Calculated properties

DFT (PBEsol) predicts that NaTiNBr (R3m) has a DOS within ~0.2 eV of EF of 0.404 states/eV per atom, a Fermi velocity averaged over the Fermi surface of 1.829 10⁵ m/s, a degree of spin polarisation around EF of 29.56 % and a largest on-site spin moment of 0.704 Bohr magnetons.
r2SCAN+SOC gives AuC6 (P6/mmm) (at 12 GPa) a DOS within ~0.2 eV of EF of 0.132 states/eV per atom.
PBEsol+D3(BJ) gives Ca2LaSiP (P4mm) a DOS within ~0.2 eV of EF of 0.363 states/eV per atom.
DFT (PBEsol) gives CoNiSi2 (P21) (-3.6% uniaxial strain parallel to [100]) a DOS within ~0.2 eV of EF of 0.385 states/eV per atom, an E(ε) − E(0) of 12.07 meV per atom and a uniaxial stress σ (positive in tension) of -10.34 GPa.
rSCAN gives Ge3C (P3m1) (+2.4% biaxial strain in the (10-10) plane) a DOS within ~0.2 eV of EF of 0.139 states/eV per atom.
SCAN predicts that Sc5N4P (C2/m) (-1.5% uniaxial strain parallel to [010]) has a DOS within ~0.2 eV of EF of 0.088 states/eV per atom.
DFT (r2SCAN) gives HfNb3 (P-6m2) a DOS within ~0.2 eV of EF of 1.286 states/eV per atom and a Fermi velocity averaged over the Fermi surface of 3.842 10⁵ m/s.
DFT (LDA) gives Al2SeTe2 (R-3m) a DOS within ~0.2 eV of EF of 0.295 states/eV per atom.
rev-vdW-DF2 gives CdNiGe2O4 (Cm) a DOS within ~0.2 eV of EF of 0.287 states/eV per atom, a degree of spin polarisation around EF of -14.63 % and a largest on-site spin moment of 1.187 Bohr magnetons.
DFT (LDA) gives LiPtF6 (R-3) a DOS within ~0.2 eV of EF of 0.957 states/eV per atom.
DFT (PBEsol) predicts that ZrTiSi4 (Amm2) has a DOS within ~0.2 eV of EF of 0.239 states/eV per atom.
DFT (r2SCAN) gives Hf3TiB4 (Cmmm) (at 12 gigapascals) a DOS within ~0.2 eV of EF of 0.465 states/eV per atom.
DFT (LDA) gives NiAs-type CoS (P63/mmc) a DOS within ~0.2 eV of EF of 0.767 states/eV per atom and a Fermi velocity averaged over the Fermi surface of 3.107 10⁵ m/s.
DFT (LDA) gives Hf3RuN4 (R-3m) (at the lattice parameters of Hf3NbN4) a DOS within ~0.2 eV of EF of 0.225 states/eV per atom.
LAK gives AlHfGeN (P-6m2) (at 1.5 gigapascals) a DOS within ~0.2 eV of EF of 0.181 states/eV per atom.
LDA (VWN) gives Sr2CeWS6 (P4/mmm) a DOS within ~0.2 eV of EF of 0.498 states/eV per atom.